Computed values

zirconium diselenide [Pca2<sub>1</sub>, orthorhombic] by PBEsol → average volume per atom 22.5 Å³ per atom
Fe<sub>2</sub>Pd<sub>3</sub>Pt<sub>3</sub> intermetallic [Fmmm, orthorhombic] by GAM (remark: not the ground state) → average volume per atom 15.2 Å³ per atom
indium gallium phosphide (InGa<sub>3</sub>P<sub>4</sub>) [Pm-3m, cubic] by PET-MAD-S 1.6 (machine-learned potential) → average volume per atom 17.8 Å³ per atom
YPt<sub>2</sub>Ni<sub>3</sub> intermetallic [P6/mmm, hexagonal] by PET-OMat-S (machine-learned potential) → average volume per atom 15.6 Å³ per atom
LaRu2NiGa4 [R-3m] by PBEsol → average volume per atom 16.6 Å³ per atom
Sn4SiCGe4 [P1] by PET-MAD-S 1.6 (machine-learned potential) → average volume per atom 23.9 Å³ per atom
CaNbIr<sub>2</sub>Zn intermetallic [F222, orthorhombic] by PBEsol → average volume per atom 18.7 Å³ per atom
indium aluminum antimonide (In<sub>2</sub>Al<sub>3</sub>Sb<sub>5</sub>) [Imm2, orthorhombic] by r2SCAN → average volume per atom 31.6 Å³ per atom
Y<sub>3</sub>Cu<sub>3</sub>AlIn<sub>2</sub> intermetallic [Amm2, orthorhombic] by PET-OMat-S (machine-learned potential) → average volume per atom 20.5 Å³ per atom
Al2AgPtTi2 [No. 187] by EAM (force field) → average volume per atom 17.1 Å³ per atom
ZrTaIr2 [P4/mmm] by PET-OMAD-S (machine-learned potential) → average volume per atom 16.4 Å³ per atom
Mg<sub>2</sub>Ge<sub>2</sub>PAs<sub>3</sub> [C2, monoclinic] by PBEsol → average volume per atom 23.9 Å³ per atom
MgYSc intermetallic [P4/nmm, tetragonal] by PET-MAD-S 1.6 (machine-learned potential) → average volume per atom 27.1 Å³ per atom
Rh<sub>2</sub>AgCu<sub>3</sub> intermetallic [P4/mmm, tetragonal] by PBEsol → average volume per atom 13.0 Å³ per atom
CsBiSTe [R3m, rhombohedral] by r2SCAN → average volume per atom 35.8 Å³ per atom
TaMoRuCo<sub>4</sub>Rh [Amm2, orthorhombic] by PBEsol → average volume per atom 12.3 Å³ per atom
Cd<sub>2</sub>Si<sub>2</sub>SbAs<sub>3</sub> [C2, monoclinic] by SevenNet-l3i5 (machine-learned potential) → average volume per atom 26.3 Å³ per atom
manganese copper germanide (Mn<sub>5</sub>CuGe<sub>2</sub>) [Amm2, orthorhombic] by PBEsol → average volume per atom 11.7 Å³ per atom
Cd<sub>2</sub>Si<sub>2</sub>SbPAs<sub>2</sub> [C2, monoclinic] by vdW-DF-C09 → average volume per atom 24.9 Å³ per atom
Ag<sub>2</sub>CuAsSe<sub>4</sub> [C2, monoclinic] by PET-OMat-S+D3(BJ) (machine-learned potential) → average volume per atom 23.9 Å³ per atom
FeCu<sub>3</sub>Sb<sub>4</sub>Te<sub>4</sub> [Pm, monoclinic] by HISS (remark: not the ground state) → average volume per atom 28.8 Å³ per atom
calcium lanthanum cobalt germanide (CaLaCo<sub>4</sub>Ge<sub>4</sub>) [P4/mmm, tetragonal] by PBEsol → average volume per atom 16.1 Å³ per atom
Pd2AuSn4 [C2/m] by r2SCAN → average volume per atom 22.2 Å³ per atom
CsRbCd<sub>2</sub>OSe<sub>2</sub> [P-1, triclinic] by PBEsol → average volume per atom 27.8 Å³ per atom
MnPt<sub>2</sub>Sn<sub>4</sub> intermetallic [R-3m, rhombohedral] by PBEsol → average volume per atom 20.9 Å³ per atom
cesium cobalt phosphide (CsCo<sub>2</sub>P<sub>2</sub>) [I4/mmm, tetragonal] by MACE-MPA-0 (machine-learned potential) → average volume per atom 20.1 Å³ per atom
gadolinium copper germanide (GdCuGe) [P6<sub>3</sub>/mmc, hexagonal] by PBEsol → average volume per atom 18.9 Å³ per atom
platinum trifluoride [P321, trigonal] by PET-MAD-S 1.6 (machine-learned potential) → average volume per atom 15.6 Å³ per atom
Sc<sub>2</sub>PdAu intermetallic [P4/mmm, tetragonal] by MACE-MPA-0 (machine-learned potential) → average volume per atom 19.0 Å³ per atom
niobium carbide (Nb<sub>3</sub>C<sub>2</sub>) [P4/mbm, tetragonal] by r2SCAN → average volume per atom 12.1 Å³ per atom
magnesium orthovanadate [R-3m, rhombohedral] by SOGGA11 → average volume per atom 11.6 Å³ per atom
KMg2Cd2As3 [R-3m] by HSE06 → average volume per atom 25.9 Å³ per atom